Calculated properties

1. α-phase Ga2O3 (space group R-3c) with 6.25% of the Ga atoms replaced by Zr (2.6×10²¹ cm⁻³), periodically doped with neutral impurities, r2SCAN cell parameters from before doping, excluding SOC: LAK on r²SCAN geometries (remark: the same calculation in HSE06 missed its lab check; dopant states pin the Fermi level, so the carrier count is an estimate) theoretical ΔE_g on doping (host-like band edges) 0.276 eV
2. Al(CH3)2Cl on RuAl(100) with Al termination and an F precoverage of 13.0 per nm², surface cell area 1.07 nm²: rev-vdW-DF2 (remark: the surface itself rearranges; the layer rearranges into a higher form than its reference, and a lower one may exist; an adsorbed state may be short-lived) Bader net charge Q_ads 0.08 e, adsorbate-induced work function change -1.11 eV, highest unscaled harmonic adsorbate frequency ω_max 3041 1/cm
3. amorphous oxide with a metal composition of In:Ga:Zn = 5:1:3, O atom (bonded to 4 In; 3.46 Å from the defect) at an O vacancy holding one H (charge -1; as H on metal; the missing O was bonded to 2 In, 1 Ga and 1 Zn; nearest metals Ga at 1.8 Å, In at 2.1 Å, In at 2.2 Å, Zn at 2.2 Å and In at 3.5 Å): r2SCAN (remark: such values missed their lab check; a learned potential made the glass; it may ionize in a larger cell; metals trap two of the electrons, and in HSE06 such forms are almost never as stable as charge +1) ¹⁷O NMR quadrupolar coupling parameter C_Q -2.16 MHz, electric field gradient asymmetry parameter 0.73
4. Mo3Al in Pm-3n, structure type Cr3Si, tensile axis ∥ [110], other σ_ij = 0: RPBE true tensile stress at 1% strain 2.74 GPa, true tensile stress at 2.5% strain 6.57 GPa, true tensile stress at 5% strain 12.3 GPa, true tensile stress at 7.5% strain 17.0 GPa, true tensile stress at 10% strain 20.8 GPa, true tensile stress at 12.5% strain 23.7 GPa
5. (001)-oriented monoclinic HfO2 after surface hydroxylation (7.6 × 10¹⁴ OH/cm² in bridging sites), F atom (bonded to Si, and to Hf of the surface) of intact adsorbed SiF4, surface concentration Γ = 0.95 nm⁻²: HSE06 ΔSCF on r²SCAN+rVV10 geometries (remark: its lab check passed, but had no case like this) binding energy E_b of the fluorine 1s level with respect to the vacuum level of the surface without adsorbates (calibrated to one measured line) 690.63 eV
6. a-SiO_x with x = 1.75 (simulation cell: Si40O70), reaction Si-Si + H2 → Si-H + H-Si of one molecule with one Si-Si bond, at one 2.33 Å bond picked for a low transition state and as typical, with the attacked Si bonded to 3 O and 1 Si, and the leaving Si to 2 O and 2 Si at angles of 103°, 113° and 114° to the bond: r²SCAN+rVV10 (remark: the glass is a bond-switching model) zero-point shift in the energy of the molecular precursor state at the bond (free gas and empty glass as reference) 0.04 eV, zero-point contribution to the energy of reaction (referenced to the isolated molecule and pristine glass) 0.23 eV
7. rutile titanium dioxide, Ti-site Co, charge -1, spin 2, about D2h symmetry, nucleus: O with 2 Ti at 1.90 Å and 1 Co at 2.01 Å, 2.01 Å from the atom with the most spin, mean of 4 alike: HSE06 (remark: the ground state is unsure) principal component of A(¹⁷O) with the smallest absolute value -7.96 MHz, ¹⁷O A-tensor eigenvalue of intermediate magnitude -12.1 MHz, ¹⁷O principal hyperfine coupling constant (largest in magnitude) -19.9 MHz, A_iso^core(¹⁷O) 3.68 MHz
8. a 2-atom In cluster on bare InP(110), lowest form found, unreacted with the surface: HSE06+D3(BJ)//r²SCAN+rVV10 (remark: the same calculation in r2SCAN+rVV10 missed its lab check; the flat form isn't level) E_b = [n E_adatom/slab − E_cluster/slab − (n − 1) E_slab]/n 0.13 eV, dissociation energy for loss of one atom as an isolated adatom 0.25 eV, average binding energy per atom of the supported cluster, free-atom reference (positive = bound) 2.24 eV